Simulation summary

- non-crystalline In-Zn oxide of metal composition In:Zn = 2:1, Zn atom (bonded to 4 O; 3.80 Å from the defect) at an O vacancy holding two H (charge 0; as two H on metals; the missing O was bonded to 4 In; nearest metals In at 2.1 Å, In at 2.2 Å, In at 2.7 Å, In at 3.0 Å and In at 3.5 Å): r2SCAN meta-GGA (remark: not checked against measurements; a learned potential made the glass; the structure isn't a minimum in HSE06; with the core hole its sign may differ) initial-state chemical shift of the Zn 1s binding energy from its mean in the defect-free film 0.22 eV, ΔEB(Zn 1s, initial state) with respect to the same site in the defect-free cell -0.12 eV
- substitutional F at the O site in a-InGaZnO with In:Ga:Zn = 3:1:1, in place of an O atom that had three In nearest neighbors at 2.06, 2.06 and 2.17 Å: HISS (remark: a learned potential made the glass; not checked against measurements; one site in one model) transition level ε(+/−) measured down from the CBM -0.18 eV
- Si(100)-(2×1):F with F–Si–Si–F dimers, surface Si atom (bonded to F and 2 Si, and to C of the adsorbate; 1.4 Å below the adsorbate-free surface's top heavy atom; one of 2 alike) beside reacted CO (inserted into a surface Si-Si bond), at a coverage of 0.85/nm²: r2SCAN+rVV10 (remark: other products may be lower) bond distance R(Si–F) 1.60 angstrom, bonded Si–Si distance 2.35 angstrom, r(Si_surf–C_ads) 1.95 angstrom
- C (Fd-3m), substitutional Ge on the C site at the (111) intrinsic stacking fault, q = 0, with respect to the same defect in the bulk: r2SCAN (VASP) (remark: not checked against measurements) E_site at d = 0.3 Å from the fault center (hexagonal layer) -0.506 eV, E_site at d = 1.8 Å from the fault center (hexagonal layer) -0.270 eV, segregation energy in a cubic-stacked layer 2.3 Å from the fault centre -0.199 eV, segregation energy in a cubic-stacked layer 3.9 Å from the fault centre 0.042 eV, segregation energy in a cubic-stacked layer 10.1 Å from the fault centre -0.001 eV
- bare monoclinic ZrO2(-111), ordered monolayer of the sulfonic acid C8H18O3S (R-SO3H → RSO3* + H*, R = octyl, H* on a surface anion), 4.51 molecules per nm², 2 per cell: rev-vdW-DF2 N_gauche in the tails 0 per cell, avg. no. of bonds to substrate 1.5 per molecule, average O(molecule)–Zr(surface) bond distance 2.20 angstrom
- amorphous Si2N2O (1.7 NH2/nm², 3.4 OH/nm², 3.4 NH/nm²), reaction O-H* + Si2H6 → O-SiH2(SiH3)* + H2, supercell area 1.18 nm², p_gas = 10 Pa: transition-state theory on rev-vdW-DF2//r2SCAN+rVV10 (remark: this method missed its lab check on sticking probabilities; its edge-sharing tetrahedra may be unusually reactive; one patch of a glass that a learned potential made; the slab has a lower form) log₁₀ of the net reaction rate per surface site (s⁻¹) at 150 °C, side reactions ignored -10.5, log₁₀ of the net reaction rate per surface site (s⁻¹) at 250 °C, side reactions ignored -8.4, log₁₀ of the net reaction rate per surface site (s⁻¹) at 350 °C, side reactions ignored -6.9, log₁₀ of the net reaction rate per surface site (s⁻¹) at 450 °C, side reactions ignored -5.8
- (3-aminopropyl)triethoxysilane adsorbed on TiN(111), with a full layer of O in the places of the next N, and H on one O in three, not dissociated, surface concentration 0.62E14 cm-2: r2SCAN+rVV10 (remark: an idealized termination; at best metastable, as a reacted form is lower in r2SCAN+rVV10) net atoms-in-molecules (Bader) charge on the adsorbate 0.18 e, work function change upon adsorption -0.59 eV
- amorphous InGaZnO4 (cooled at 270 K/ps), O atom (bonded to 3 In and 1 Ga; 3.56 Å from the defect) at an O vacancy holding one H (charge +1; as H on metal; the missing O was bonded to 2 In and 1 Ga; nearest metals Ga at 1.9 Å, In at 2.3 Å, In at 2.6 Å, Zn at 2.8 Å and In at 3.1 Å): HSE06 on r2SCAN geometries (remark: such values missed their lab check; a learned potential made the glass; the sign means little, as η is near 1) ¹⁷O quadrupolar coupling constant C_Q -1.29 MHz
- β-Si3N4 (0001) facet functionalized with NH2 at 6.0/nm² and NH at 6.0/nm², Si atom (in H7HfIN3Si; bonded to 2 H, N and I) of the adsorbed product of the step Hf-N-H* + SiH2I2 → Hf-N-SiH2I* + HI (earlier: HfCl4 binds at N-H and loses Cl as HCl, then NH3 replaces the grafted group's Cl with NH2, releasing HCl (three times)), at a coverage of 0.67/nm²: r2SCAN ΔSCF on r2SCAN+rVV10 geometries (remark: not checked against measurements; the product may have lower forms) Si 2p3/2 binding energy minus that of Si coordinated by 2 H and 2 I in gas-phase SiH2I2 -3.05 eV, initial-state effect on the Si 2p3/2 XPS shift from Si bound to 2 H and 2 I in the free SiH2I2 molecule -2.35 eV, core-hole screening contribution to the Si 2p3/2 BE shift (referenced to Si with 2 H and 2 I bonded neighbors in SiH2I2 vapor) -0.70 eV
- TiSi2 (Fddd), O migration by the interstitial mechanism, with a the shortest axis and c the longest, in the fastest direction, along [100], under 1 bar of O2, as if the solution stayed dilute and no compound formed: r2SCAN + harmonic transition-state theory (remark: not checked against measurements; reaching this path from the most stable site may cost more; beyond the dilute limit, so only a formal value) log10 P (permeability in atoms/m/s, T = 100 °C) 24.6, log10 P (permeability in atoms/m/s, T = 400 °C) 21.5, log10 P (permeability in atoms/m/s, T = 800 °C) 20.2
- reactant complex of the gas-phase ligand exchange Ni(CH2CHCH2)Cp + AlCl3 → NiCpCl + Al(CH2CHCH2)Cl2, spin-zero state: ωB97X-D3(BJ) (remark: spin-contaminated) nickel–carbon distance for the bond that the reaction cleaves 1.98 angstrom, Mayer bond order (MBO) of the Ni–C bond cleaved during the reaction 2.03, aluminum–chlorine distance for the bond that the reaction cleaves 2.12 angstrom, Mayer bond order (MBO) of the Al–Cl bond cleaved during the reaction 1.10, d(Ni–Cl) for the bond formed by the reaction 3.54 angstrom, Ni-Cl MBO (bond formed on reaction) 0.03
- Pca2_1 HfO2 (101) slab in vacuum (8 cation layers), polar direction c, 36 Å² surface cell with 1 F⁻ attached to the positive face and 1 O exchanged for F on the negative face: r2SCAN+rVV10 (remark: not checked against measurements) mean bond length of F bound to 1 cation (at the polarization's negative face) 1.91 Å, mean Bader charge of F bound to 1 cation (at the polarization's negative face) -0.70 e, average bond length d_avg of O coordinated to 3 metal atoms at the surface with negative polarization charge 2.11 angstrom, ⟨q_Bader⟩ of O bound to 3 cations at the P− face -1.31 e